DFT results

LiLa3Ag4 in Im-3m / PBEsol (remark: doubtful: the cell and its end members may not have kept one structure) / mixing energy relative to LiAg and LaAg in the Pm-3m structure: 62.06 meV/atom